When Si substituting for Sb in B2PSb in R3m (1 in 7) is calculated with DFT (r2SCAN), the unit cell dimension a is 3.424 angstrom, the cell length c is 17.01 angstrom, the average distance from the impurity site to the 4 nearest atoms is 2.030 angstrom and the relative variation of the volume per atom is -2.988 %.

When tetragonal Ta3W2Ru(1 1 0) in No. 123 (6.8 Å thick layer) is calculated with PET-OMAD-S (machine-learned potential), the surface energy γ is 3.03 J m⁻².

When Se substituting for O (site 2 of 2) in BeH2O2 in P212121 (1 in 16) is calculated with hybrid DFT (HSE06), the substitution energy E_sub is 4.60 eV.

When an O atom occupying a P lattice site (O_P) (site 3 of 6) in orthorhombic Ga3AlP3As in No. 25 (substitution level 1/12) is calculated with hybrid DFT (HSE06), the substitution energy E_sub is 0.06 eV.

We ran mTASK on a neutral Rh-site vacancy (V_Rh) in tetragonal SrMg2Rh2 in No. 139 (25-site supercell) and found that its electronic density of states near the Fermi level (within about 0.4 eV) is 0.342 states/eV per atom.

When hexagonal BaAlGaO4 in No. 173 is calculated with DFT (r2SCAN) (remark: doubtful: the cell and its end members may not have kept one structure), the ΔH_mix relative to BaAl2O4 (P6322) and BaGa2O4 (P6322) is 2.223 meV atom⁻¹.

We ran DFT (PBEsol) on a neutral Pd antisite on the Al site (Pd_Al) (8-fold site) in monoclinic Pd5CuAl6 in No. 10 (24-site supercell) and found that its average outward relaxation of the first-neighbor shell around the defect is 0.170 angstrom and its displacement d_max of the most displaced host atom is 0.409 angstrom.

When In substituting for Si in Rh2CuSi in P4/mmm (1 in 8) is calculated with r2SCAN+SOC, the electronic density of states near the Fermi level (within about 0.4 eV) is 0.513 states/eV per atom.

When an Au atom occupying a Zn lattice site (Au_Zn) in hexagonal La6CoZn2 in No. 189 (substitution level 1/6) is calculated with hybrid DFT (HSE06), the electronic density of states near the Fermi level (within about 0.4 eV) is 0.969 states/eV per atom.

When α-cerium dicarbide(1 1 0) (7.9 Å thick layer) is calculated with DFT (r2SCAN) (remark: doubtful: the average over energy may be far from the value at the Fermi level itself, and can even change the other way), the electronic density of states near the Fermi level (within about 0.2 eV) is 1.805 states/eV per atom.

We ran DFT (r2SCAN) on monoclinic Cd3Zn2TeSe4 in No. 8 and found that its calculated band gap is 0.96 eV.

When a Rb atom occupying a Ba lattice site (Rb_Ba) in cubic Ba2NbIrO6 in No. 225 (substitution level 1/6) is calculated with DFT (r2SCAN), the calculated maximum gap around the Fermi energy is 1.516 eV and the calculated HOMO-LUMO gap is 0.000 eV.

When an Au atom occupying a Mg lattice site (Au_Mg) in cubic ordered Mg0.5Zn0.5Ag in No. 225 (substitution level 1/8) is calculated with SOGGA, the electronic density of states near the Fermi level (within about 0.4 eV) is 0.284 states/eV per atom.

We ran DFT (PBEsol) on monoclinic Ag3Cl5 in No. 12 and found that its calculated band gap is 0.00 eV.

We ran HISS on the (100) surface of FeCo2Pt in I-4m2 (3.6 Å film) (remark: doubtful: the run may have ended in a false, metastable or unconverged electronic or spin state) and found that its net magnetic moment μ is 1.95 Bohr magnetons per atom.

We ran BEEF-vdW on a two-dimensional structure of monoclinic HPbOI in No. 12 (2-layer) and found that its conduction band minimum below the vacuum level is 3.68 eV.

When a Ge atom occupying a Sn lattice site (Ge_Sn) in orthorhombic AuIn3SnSb in No. 25 (substitution level 1/4) is calculated with OFR2 (remark: doubtful: it includes the strain energy of another functional's geometry), the substitution energy E_sub is 0.15 eV.

When a Rh atom occupying a W lattice site (Rh_W) in monoclinic tungsten diphosphide (substitution level 1/12) is calculated with DFT (PBEsol), the electronic density of states near the Fermi level (within about 0.4 eV) is 0.282 states/eV per atom.

When orthorhombic ordered Cd0.25Hg0.75Te in No. 31 is calculated with DFT (PBEsol), the average volume per atom is 34.5 Å³/atom.

We ran DFT (PBEsol) on Ca substituting for Mg in MgGa5 in R32 (25% Ca) (remark: doubtful) and found that its electronic density of states near the Fermi level (within about 0.4 eV) is 0.369 states/eV per atom.

We ran DFT (PBEsol) on an Ag atom occupying a Ni lattice site (Ag_Ni) in tetragonal YbNi2Si2 in No. 139 (substitution level 1/10) (remark: doubtful: the average over energy may be far from the value at the Fermi level itself, and can even change the other way) and found that its electronic density of states near the Fermi level (within about 0.4 eV) is 2.567 states/eV per atom.

When a neutral P-site vacancy (V_P) (7-fold site) in trigonal MgAuP in No. 156 (24-site supercell) is calculated with PBEsol+D3(BJ) (remark: doubtful), the electronic density of states near the Fermi level (within about 0.4 eV) is 0.210 states/eV per atom.

We ran BLYP on a neutral Li-site vacancy (V_Li) (next to 8 Li) in cubic Li3Tl in No. 225 (32-site supercell) and found that its electronic density of states near the Fermi level (within about 0.4 eV) is 0.403 states/eV per atom.

We ran DFT (r2SCAN) on In substituting for Cd (site 2 of 3) in CdO in R3m (1 in 21) and found that its unit cell dimension a is 3.617 angstrom, its cell length c is 25.90 angstrom, its average distance from the impurity site to the 4 nearest atoms is 2.082 angstrom and its relative variation of the volume per atom is 0.033 %.